Simulation summary

When N2 adsorbed on the (110) facet of Al3Ti with Al as the terminating layer is calculated with detailed balance with unit sticking on optB88-vdW//rev-vdW-DF2 (remark: the same calculation in rev-vdW-DF2 missed its lab check on binding energies), the log10 of the rate constant for desorption in s⁻¹ at 200 °C is 8.6, the log10 of the rate constant for desorption in s⁻¹ at 300 °C is 10.0 and the log10 of the rate constant for desorption in s⁻¹ at 400 °C is 10.9.

We ran detailed balance with unit sticking on RPBE//rev-vdW-DF2 on MoCl4 adsorbed on the (110) facet of Mo3Si with Si as the terminating layer (remark: the same calculation in rev-vdW-DF2 missed its lab check on binding energies) and found that its log10 of the rate constant for desorption in s⁻¹ at 200 °C is 4.1, its log10 of the rate constant for desorption in s⁻¹ at 300 °C is 6.5 and its log10 of the rate constant for desorption in s⁻¹ at 400 °C is 8.3.

When N2H4 adsorbed on Pt(111) is calculated with detailed balance with unit sticking on RPBE//rev-vdW-DF2 (remark: the same calculation in rev-vdW-DF2 missed its lab check on binding energies), the log10 of the rate constant for desorption in s⁻¹ at 200 °C is 9.1, the log10 of the rate constant for desorption in s⁻¹ at 300 °C is 10.3 and the log10 of the rate constant for desorption in s⁻¹ at 400 °C is 11.1.

We ran detailed balance with unit sticking on r2SCAN+rVV10//rev-vdW-DF2 on CH3CH(CH3)CH(CH3)CH3* on Ru(0001) (remark: the same calculation in rev-vdW-DF2 missed its lab check on binding energies) and found that its log10 of the rate constant for desorption in s⁻¹ at 200 °C is 6.5, its log10 of the rate constant for desorption in s⁻¹ at 300 °C is 8.1 and its log10 of the rate constant for desorption in s⁻¹ at 400 °C is 9.2.

When SiF2 adsorbed on Si-terminated PtSi(011) (axes b < a < c) is calculated with detailed balance with unit sticking on optB88-vdW//rev-vdW-DF2 (remark: the same calculation in rev-vdW-DF2 missed its lab check on binding energies), the log10 of the rate constant for desorption in s⁻¹ at 200 °C is -2.3, the log10 of the rate constant for desorption in s⁻¹ at 300 °C is 1.0 and the log10 of the rate constant for desorption in s⁻¹ at 400 °C is 3.3.

When SiH2Br2* on Mo(111) is calculated with detailed balance with unit sticking on rev-vdW-DF2 (remark: this method missed its lab check on binding energies; some starts fell apart, so it may be short-lived), the log10 of the rate constant for desorption in s⁻¹ at 200 °C is 7.2, the log10 of the rate constant for desorption in s⁻¹ at 300 °C is 8.7 and the log10 of the rate constant for desorption in s⁻¹ at 400 °C is 9.7.

We ran detailed balance with unit sticking on optB88-vdW//rev-vdW-DF2 on CH3Cl* on Ni/Si-terminated NiSi(111) (remark: the same calculation in rev-vdW-DF2 missed its lab check on binding energies) and found that its log10 of the rate constant for desorption in s⁻¹ at 200 °C is 10.7, its log10 of the rate constant for desorption in s⁻¹ at 300 °C is 11.3 and its log10 of the rate constant for desorption in s⁻¹ at 400 °C is 11.7.

We ran detailed balance with unit sticking on rev-vdW-DF2 on AlCl2F on Al-terminated γ-TiAl(110) (remark: this method missed its lab check on binding energies) and found that its log10 of the rate constant for desorption in s⁻¹ at 200 °C is -4.7, its log10 of the rate constant for desorption in s⁻¹ at 300 °C is -1.0 and its log10 of the rate constant for desorption in s⁻¹ at 400 °C is 1.7.

We ran detailed balance with unit sticking on r2SCAN+rVV10//rev-vdW-DF2 on SiI(CH3)3 adsorbed on Cu(111) (remark: the same calculation in rev-vdW-DF2 missed its lab check on binding energies) and found that its log10 of the rate constant for desorption in s⁻¹ at 200 °C is 7.7, its log10 of the rate constant for desorption in s⁻¹ at 300 °C is 9.1 and its log10 of the rate constant for desorption in s⁻¹ at 400 °C is 10.0.

We ran detailed balance with unit sticking on optB88-vdW//rev-vdW-DF2 on SiCl3I adsorbed on the (111) facet of NiSi2 with Si as the terminating layer (remark: the same calculation in rev-vdW-DF2 missed its lab check on binding energies) and found that its log10 of the rate constant for desorption in s⁻¹ at 200 °C is 10.8, its log10 of the rate constant for desorption in s⁻¹ at 300 °C is 11.7 and its log10 of the rate constant for desorption in s⁻¹ at 400 °C is 12.4.

We ran detailed balance with unit sticking on optB88-vdW//rev-vdW-DF2 on HI adsorbed on the (100) facet of RuAl with Al as the terminating layer (remark: the same calculation in rev-vdW-DF2 missed its lab check on binding energies) and found that its log10 of the rate constant for desorption in s⁻¹ at 200 °C is 10.8, its log10 of the rate constant for desorption in s⁻¹ at 300 °C is 11.4 and its log10 of the rate constant for desorption in s⁻¹ at 400 °C is 11.8.

We ran detailed balance with unit sticking on RPBE//rev-vdW-DF2 on CH3Cl adsorbed on the N termination of epsilon-TaN(10-11) (remark: the same calculation in rev-vdW-DF2 missed its lab check on binding energies) and found that its log10 of the rate constant for desorption in s⁻¹ at 200 °C is 11.1, its log10 of the rate constant for desorption in s⁻¹ at 300 °C is 11.8 and its log10 of the rate constant for desorption in s⁻¹ at 400 °C is 12.2.

When the Ir(211) surface with adsorbed Ir(acac)3 (acac: acetylacetonate) is calculated with detailed balance with unit sticking on rev-vdW-DF2 (remark: this method missed its lab check on binding energies), the log10 of the rate constant for desorption in s⁻¹ at 200 °C is -12.7, the log10 of the rate constant for desorption in s⁻¹ at 300 °C is -6.7 and the log10 of the rate constant for desorption in s⁻¹ at 400 °C is -2.6.

When CH3CN* on Co(0001) is calculated with detailed balance with unit sticking on r2SCAN+rVV10//rev-vdW-DF2 (remark: the same calculation in rev-vdW-DF2 missed its lab check on binding energies), the log10 of the rate constant for desorption in s⁻¹ at 200 °C is -3.4, the log10 of the rate constant for desorption in s⁻¹ at 300 °C is 0.1 and the log10 of the rate constant for desorption in s⁻¹ at 400 °C is 2.5.

When cyclo[CH(SiH3)CHCHCHCH] adsorbate on the Ru/Si-terminated (110) facet of RuSi (CsCl type) is calculated with detailed balance with unit sticking on rev-vdW-DF2 (remark: this method missed its lab check on binding energies), the log10 of the rate constant for desorption in s⁻¹ at 200 °C is -6.7, the log10 of the rate constant for desorption in s⁻¹ at 300 °C is -2.1 and the log10 of the rate constant for desorption in s⁻¹ at 400 °C is 1.0.

When HCHO adsorbed on Si-terminated CoSi2(111) is calculated with detailed balance with unit sticking on optB88-vdW//rev-vdW-DF2 (remark: the same calculation in rev-vdW-DF2 missed its lab check on binding energies), the log10 of the rate constant for desorption in s⁻¹ at 200 °C is 5.3, the log10 of the rate constant for desorption in s⁻¹ at 300 °C is 7.4 and the log10 of the rate constant for desorption in s⁻¹ at 400 °C is 8.8.